{"compound": "gaseous MoO2Cl2", "system": "name: dichlorodioxomolybdenum", "method": "binary-encounter-Bethe (BEB) theory on Hartree-Fock orbitals with an ωB97M-V threshold", "remark": "not checked against measurements; Hartree-Fock's electronic state may differ from DFT's", "σ_ion (total, electron impact, 200 eV) [Å²]": 9.36, "σ_ion (total, electron impact, 500 eV) [Å²]": 5.70, "σ_ion (total, electron impact, 1000 eV) [Å²]": 3.51}
{"compound": "gaseous SnF4(NCMe)", "system": "name: (acetonitrile)tetrafluorotin", "method": "binary-encounter-Bethe (BEB) theory on Hartree-Fock orbitals with an ωB97M-V threshold", "remark": "not checked against measurements; its ionization threshold is unsure", "σ_ion (total, electron impact, 200 eV) [Å²]": 10.5, "σ_ion (total, electron impact, 500 eV) [Å²]": 6.73, "σ_ion (total, electron impact, 1000 eV) [Å²]": 4.24}